DFT results

[HSE06] LiCuAs3P [P2_1, monoclinic]: calculated minimum direct energy gap = 1.20 eV
[HSE06] Li2BaSn2Te4 [R-3m, rhombohedral]: calculated minimum direct energy gap = 1.70 eV, calculated band gap with SOC = 1.51 eV